First-principles data

NbMn (#65), (010) surface, 6.7 Å film by PBEsol → average nearest-neighbor distance ⟨d_NN⟩ 2.547 Å, film thickness measured between the outermost atomic centers 4.730 Å, minimum distance between any two atoms 2.516 Å
PtPd₅Si₃ (#38), (010) surface, 5.6 Å film by PBE → average nearest-neighbor distance ⟨d_NN⟩ 2.395 Å, film thickness measured between the outermost atomic centers 4.184 Å, minimum distance between any two atoms 2.372 Å
CaMgHf₂P₄ (#123), neutral point defect V_Ca, 32-atom cell, from the pure elements by PBE → defect formation energy 4.23 eV
ordered PdSi₀.₅Ge₀.₅ (#26), (010) surface, 12.3 Å film by PBEsol → theoretical electronic band gap 0.00 eV